DFT results

CrTaC2 (P4/mmm) by MACE-MPA-0 (machine-learned potential) → shear modulus (Hill average) 152.5 GPa, Young's modulus (Hill average) 389.2 GPa, elastic constant C11 497.8 GPa, elastic constant C12 227.2 GPa, elastic constant C13 153.3 GPa, elastic constant C33 549.3 GPa
Li4MgZnCd2As4 (I-42m) by DFT-r2SCAN → shear modulus (Hill average) 37.96 GPa, Young's modulus (Hill average) 92.13 GPa, highest zone-centre vibration of the computed cell 357.1 cm⁻¹, energy of mixing from Li2MgCdAs2 and Li2ZnCdAs2 in the P-4m2 structure 1.968 meV/atom, Poisson's ratio (Hill average) 0.213, longitudinal speed of sound in a polycrystal 4.784 km/s
Cu4 Pt1 Ta1 (F-43m, no. 216) by EAM (force field) → shear modulus (Hill average) 66.39 GPa, Young's modulus (Hill average) 177.7 GPa, elastic constant C11 256.1 GPa, elastic constant C12 146.8 GPa, elastic constant C44 75.65 GPa, Poisson's ratio (Hill average) 0.338
ordered Ba2Sr0.25Ca0.75NBi (I4/mmm, no. 139) by SevenNet-0 (machine-learned potential) → shear modulus (Hill average) 20.03 GPa, Young's modulus (Hill average) 51.72 GPa, highest zone-centre vibration of the computed cell 367.0 cm⁻¹, energy of mixing from Ba2SrNBi and Ba2CaNBi in the P4/mmm structure -0.453 meV/atom, Poisson's ratio (Hill average) 0.291, longitudinal speed of sound in a polycrystal 3.476 km/s
ordered Mn2Co4AlSn0.5Si0.5 (C2/m, no. 12) by MACE-MPA-0 (machine-learned potential) → shear modulus (Hill average) 91.20 GPa, Young's modulus (Hill average) 233.5 GPa, highest zone-centre vibration of the computed cell 342.1 cm⁻¹, energy of mixing from Mn2Co4AlSn and Mn2Co4AlSi in the R-3m structure 4.739 meV/atom, Poisson's ratio (Hill average) 0.280, longitudinal speed of sound in a polycrystal 6.209 km/s
CsKPdH4 (I-4m2) by DFT-PBEsol → shear modulus (Hill average) 5.16 GPa, Young's modulus (Hill average) 13.75 GPa, elastic constant C11 17.34 GPa, elastic constant C12 11.27 GPa, elastic constant C13 9.96 GPa
Ge1 Ir6 Zn5 (Cmmm, no. 65) by PET-MAD-S 1.6 (machine-learned potential) → shear modulus (Hill average) 84.00 GPa, Young's modulus (Hill average) 222.1 GPa, Poisson's ratio (Hill average) 0.322, longitudinal speed of sound in a polycrystal 4.491 km/s, transverse speed of sound in a polycrystal 2.301 km/s, elastic Debye temperature 321.9 K
TiTaCo2 (P4/mmm) by EAM (force field) → shear modulus (Hill average) 45.21 GPa, Young's modulus (Hill average) 122.8 GPa, elastic constant C11 201.6 GPa, elastic constant C12 81.97 GPa, elastic constant C13 156.1 GPa, elastic constant C33 200.8 GPa